B19 AuCd (Pmma) by DFT (PBEsol) => electronic density of states near the Fermi level (within about 0.2 eV) 0.302 states/eV per atom, ⟨vF⟩ 11.54 10⁵ m/s
In2GaBi3 (Imm2) by r2SCAN meta-GGA (remark: doubtful) => electronic density of states near the Fermi level (within about 0.2 eV) 0.056 states/eV per atom